DFT results

We ran PBEsol on Ca2Ga4Ge4LaY [C2/m] and found that its density of states within about 0.4 eV of the Fermi level is 0.355 states/eV per atom.
When O2STeZr2 [Imma] is calculated with rev-vdW-DF2 (remark: doubtful: the cell and its end members may not have kept one structure), the energy of mixing from ZrOTe and ZrOS in the P4/nmm structure is 57.95 meV/atom.
We ran HISS on a (100) slab of As2Ga4NP [I-42m] (5.3-Å-thick slab) and found that its calculated smallest direct gap is 1.058 eV.
We ran PBEsol on a neutral Ba vacancy in BaCoSi [P4/nmm] (24-atom cell) (remark: doubtful) and found that its net spin moment of the cell is 2.063 μB.
When a (100) film of GaPd2Y (thickness of about 7 Å, with substitution of the outermost Ga by In) is calculated with LDA, the density of states within about 0.2 eV of the Fermi level is 0.610 states/eV per atom.
We ran vdW-DF3-opt2 on As3In5NSb [R3m] and found that its density of states within about 0.4 eV of the Fermi level is 0.110 states/eV per atom.
When the Ti_Ge⁰ defect in Ge2PtTi6 [P-62m] (27-site supercell) is calculated with HSE06, the density of states within about 0.4 eV of the Fermi level is 0.675 states/eV per atom.
When a (100) slab of Sc5Se4Si [I4/m] (12.8-Å-thick slab) is calculated with HSE06 (remark: doubtful: it includes the strain energy of another functional's geometry), the surface energy is 0.9 J/m².